Simulation summary

Crystal & System & Theory & Remark & Dissociation energy at 0 K [eV] \\
\hline
gas-phase dissociation CH2NMe2⁺ → CH3N(CH)CH3 + H⁺ & parent molecule: dimethylaminomethyl radical & ωB97M-V//ωB97X-D3(BJ) & not checked against measurements & 10.91 \\
gas-phase dissociation IrMeF⁻ (rearranged) → IrMe + F⁻ & - & ωB97M-V//ωB97X-D3(BJ) & not checked against measurements; unsure, as CCSD(T) disagrees; includes a large, rough spin-orbit shift; a ground state's spin is unsure & 2.81 \\